Simulation summary

At the PET-OMAD-S (machine-learned potential) level, In3AlN2P2 (Cm) shows an energy of formation of -0.17 eV per atom.
According to r²SCAN+SOC, SrC<sub>6</sub> (R-3m) has an energy of formation of -0.18 eV per atom.